r2SCAN+rVV10 gives perovskite BaTiO3 with 1 La for Ba and 1 Ga for Ti in 8 formula units (one quasi-random cell, stress-free, space group R3m) (remark: not checked against measurements) a mean bond distance around Ba of 2.824 Å, a smallest nearest-neighbor distance around Ba of 2.755 Å, an effective co-ordination number of barium of 11.9, a maximum displacement d$_{max}$ of Ba from its ideal site of 0.08 Å, a mean bond distance around La of 2.708 Å and a smallest nearest-neighbor distance around La of 2.574 Å.
r2SCAN+rVV10 gives the 8-formula-unit perovskite BaZrO$_3$ cell containing 2 Ga in place of Zr and 1 vacant O site (lowest arrangement found, stress-free, space group Amm2) (remark: not checked against measurements; its symmetry isn't settled) a mean bond distance around Ba of 2.931 Å, a smallest nearest-neighbor distance around Ba of 2.862 Å, an effective co-ordination number of barium of 11.4, a maximum displacement d$_{max}$ of Ba from its ideal site of 0.05 Å, a mean bond distance around Zr of 2.090 Å and a smallest nearest-neighbor distance around Zr of 2.056 Å.